Compound	Space group	System	Theory	Result	experiment
Ti3ON	R-3, #148	(01-12) slab	r2SCAN	work function 3.07 eV	-
BaB3N3F2	P-3, #147	start: r²SCAN	G₀W₀@r²SCAN	least direct gap by G0W0 from r2SCAN 7.08 eV; excess of the least direct gap over the band gap by G0W0 from r2SCAN 0.37 eV	-
Rb3CuO2	P41212, #92	-	r²SCAN+U	density 4.17 g/cm³; energy above competing phases 8 meV/atom	-
YAlGe	P63/mmc	-	Meep, on r²SCAN	wire-grid extinction ratio at 365 nm 30.5 dB; wire-grid transmittance at 365 nm 65 %	-
Ba3Bi4O12	Im-3m, #229	-	phonons alone in r²SCAN, at 300 K	mean free path of electrons at 300 K in r2SCAN 10.1 nm	-
CaTa2O4	Pbcm, #57	temperature: 300, mass of: Ta, mass: 92.9	Boltzmann equation in r²SCAN, with Ta's mass set to 92.9	mean lattice thermal conductivity at 300 K by the Boltzmann equation in r2SCAN, with one element's mass changed 27.39 W/(m K); lattice thermal conductivity in its best direction at 300 K by the Boltzmann equation in r2SCAN, with one element's mass changed 37.19 W/(m K); lattice thermal conductivity in its worst direction at 300 K by the Boltzmann equation in r2SCAN, with one element's mass changed 11.58 W/(m K); ratio of the best direction's lattice thermal conductivity to the worst's at 300 K by the Boltzmann equation in r2SCAN, with one element's mass changed 3.21; mean lattice thermal conductivity with one isotope of each element at 300 K by the Boltzmann equation in r2SCAN, with one element's mass changed 27.99 W/(m K); mean width of the phonons, as a share of their frequency, at 300 K by the Boltzmann equation in r2SCAN, with one element's mass changed 0.52 %	-
In3Se4	Fd-3m, #227	-	r2SCAN	density 5.65 g/cm³; energy above competing phases 68 meV/atom; cohesive energy 3.09 eV/atom; states at Fermi level 0.31 per eV per atom	-
Ge2V2O7	C2/c, #15	-	r²SCAN+U	volume 12.7 Å³/atom	-
Ho4CSe3	Cmmm, #65	(010) slab	r2SCAN	surface energy 0.73 J/m2	-
CrVO2(OH)2	Pm	-	r²SCAN+rVV10	bulk modulus 115 GPa	-
CuAu-ordered InGaP2	P-4m2	-	r²SCAN+rVV10	bulk modulus 79 GPa	-
Cu3In	Fm-3m, #225	-	LDA	density 9.67 g/cm³; energy above competing phases 58 meV/atom; states at Fermi level 0.26 per eV per atom	-
PbTe3	P4/mmm	-	r²SCAN+rVV10	density 7.40 g/cm³; energy above competing phases 63 meV/atom; cohesive energy 2.84 eV/atom; states at Fermi level 0.34 per eV per atom	-
Ta2MoTcNi2B4	Pmm2, #25	-	r2SCAN	energy of formation -0.64 eV/atom	-
ordered MnCo2Ge0.5Si0.5	R-3m, #166	-	r2SCAN	energy of formation -0.38 eV/atom	-
LaCrO3	R-3c	-	r²SCAN+U	largest atomic moment 2.37 μB; magnetisation 0.00 T; lead of parallel spins over the best other order -68 meV per magnetic atom	LaCrO3 (Pnma): ordered moment 2.45 μB (for Cr, 4.2 K)
Ag3Cd3Ga11Te20	R3, #146	temperature: 300	Boltzmann equation in PET-MAD, on a structure that the potential relaxed and DFT didn't	mean lattice thermal conductivity at 300 K by the Boltzmann equation in a learned potential 0.36 W/(m K); lattice thermal conductivity in its best direction at 300 K by the Boltzmann equation in a learned potential 0.40 W/(m K); lattice thermal conductivity in its worst direction at 300 K by the Boltzmann equation in a learned potential 0.35 W/(m K); ratio of the best direction's lattice thermal conductivity to the worst's at 300 K by the Boltzmann equation in a learned potential 1.14; mean lattice thermal conductivity with one isotope of each element at 300 K by the Boltzmann equation in a learned potential 0.37 W/(m K); mean width of the phonons, as a share of their frequency, at 300 K by the Boltzmann equation in a learned potential 3.36 %	-
Sc2SbBr2	P-3m1, #164	-	PBEsol	volume 26.7 Å³/atom	-
NiPt3Si4	P21/m, #11	-	r2SCAN	energy of formation -0.63 eV/atom	-
ZnCN2	Cmc21	-	r2SCAN	bulk modulus 83 GPa	-
Hg2MoO4	P21/c, #14	(011) slab	r2SCAN	surface energy 0.23 J/m2	-
monoclinic AlNbO4	-	-	r2SCAN	bulk modulus 193 GPa	-
Mo3C2	C2/m, #12	-	r2SCAN	phonon-limited resistivity at 300 K along the best direction in r2SCAN 81.11 μΩ cm; ratio of the highest to the lowest resistivity by direction in r2SCAN 1.62; phonon-limited resistivity at 77 K by Ziman's formula in r2SCAN 14.37 μΩ cm; rise of the phonon-limited resistivity with temperature at 300 K in r2SCAN 0.381 % per K; Drude lifetime of the electrons at 300 K in r2SCAN 3.5 fs; plasma energy in r2SCAN 3.80 eV	-
β-In2Se3	R-3m, #166	-	TASK	calculated excess of the least direct gap over the band gap in TASK 0.45 eV	-
LaY3Rh3PtSbTe3	Amm2, #38	temperature: 600, bands: hse06, carriers: holes, doping: 19	AMSET without the carriers' screening of phonons (r²SCAN's bands fitted to HSE06's, with spin-orbit coupling)	Seebeck coefficient with 10¹⁹ holes per cm³ at 600 K by AMSET 283 μV/K; peak power factor with holes at 600 K by AMSET 34.3 μW/(cm K²); peak power factor with holes at 600 K by AMSET along the best axis 39.2 μW/(cm K²); ratio of the best axis's peak power factor with holes at 600 K by AMSET to the worst axis's at that doping 1.4; peak figure of merit with holes at 600 K for an assumed lattice 1.08	-
Ca5La3Cu8O16	P4/mmm, #123	-	r²SCAN+U	volume 12.5 Å³/atom	-
CaGeAs2	I-42d, #122	-	r2SCAN	volume 25.7 Å³/atom	-
ordered Na1.5Li1.5AlF6	Ia-3d, #230	temperature: 300	Boltzmann equation in PET-MAD, on a structure that the potential relaxed and DFT didn't	share of the lattice thermal conductivity that is tunnelling between modes at 300 K by the Boltzmann equation in a learned potential 36.57 %; share of the heat-carrying phonons' scattering that is by four-phonon collisions at 300 K by the Boltzmann equation in a learned potential 7.9 %; free path beyond which half of the heat is carried at 300 K by the Boltzmann equation in a learned potential 19.4 nm; lattice thermal conductivity along a at 300 K by the Boltzmann equation in a learned potential 2.27 W/(m K); lattice thermal conductivity along b at 300 K by the Boltzmann equation in a learned potential 2.27 W/(m K); lattice thermal conductivity along c at 300 K by the Boltzmann equation in a learned potential 2.27 W/(m K)	-
HgIn2O2IBr2	P-1	-	a learned potential, on a structure that the potential relaxed and DFT didn't	volume by a learned potential, on a structure that it relaxed and DFT didn't 27.85 Å³ per atom; formation energy by a learned potential, on a structure that it relaxed and DFT didn't -1.171 eV per atom; energy above rivals by a learned potential, on a structure that it relaxed and DFT didn't 39 meV per atom	-
NaGaSe2	I4/mcm, #140	-	r²SCAN+rVV10	net moment 0.00 μB/atom	-
Cd3(AsO4)2	P21/c, #14	temperature: 300	r2SCAN	share of the heat-carrying phonons' scattering that is by four-phonon collisions at 300 K by the Boltzmann equation in r2SCAN 18.9 %; free path beyond which half of the heat is carried at 300 K by the Boltzmann equation in r2SCAN 11.1 nm	-
ZrTa2O7	C2, #5	-	r2SCAN	volume 14.0 Å³/atom	-